{"compound": "α-aluminium oxide", "system": "fluorine substituting for oxygen, charge -1, C1 symmetry, atom: the defect's F, with 2 Al as neighbours", "method": "r²SCAN", "on-site force constant (stiffest axis, with all other atoms held) [eV/Å²]": 21.2, "on-site force constant (middle axis, with all other atoms held) [eV/Å²]": 11.1, "on-site force constant (softest axis, with all other atoms held) [eV/Å²]": 8.12}